Compound	Space group	System	Functional	Remark	Result
platinum silicide (Pt2Si3)	P6_3/mmc, #194	cadmium incorporated on the platinum sublattice, 1 out of 12	DFT-HSE06	-	energy of substitution 3.6 eV
monoclinic ScSr2SbO6	-	(010) surface plane, 11.4 Å thick film	HSE12s	-	valence band maximum below the vacuum level 7.2 eV
intermetallic LaPd8Cu4	C2/m, #12	cadmium incorporated on the palladium sublattice (12-fold site), 1 out of 16	optPBE-vdW	doubtful: it includes the strain energy of another functional's geometry	energy of substitution -0.2 eV
Y5SiSe4	I4/m	(100) surface, 13.6 Å film	DFT-PBEsol	-	γ_surf 1.0 J/m2